DFT results

[r2SCAN+U] Ca₃Mo₂O₇ (space group #9): distance between the nearest molybdenum and oxygen atoms = 1.99 angstrom, distance between the nearest calcium and oxygen atoms = 2.27 angstrom
[r2SCAN] Ba2SrTeO6 (space group R-3): distance between the nearest tellurium and oxygen atoms = 1.93 angstrom, distance between the nearest strontium and oxygen atoms = 2.41 angstrom, distance between the nearest barium and oxygen atoms = 2.78 angstrom